Computed values

crystal, space group, case, theory, result
hexagonal Rh2 Ru1 Sn3 U3, "P-6, no. 174", +1% biaxial strain parallel to (0001), BEEF-vdW, average DOS within approximately ±0.2 eV of the Fermi level 1.435 states/eV per atom; spin polarization around the Fermi energy 70.41 %; maximum spin magnetic moment on a single atom 2.149 μB; strain energy Es 1.510 meV per atom; average of the two in-plane principal stresses (tension taken as positive) 1.375 GPa
tetragonal Cr2 Rh3, "I4/mmm, no. 139", +4.5% shear deformation between [110] and [001], TPSS, average DOS within approximately ±0.2 eV of the Fermi level 0.987 states/eV per atom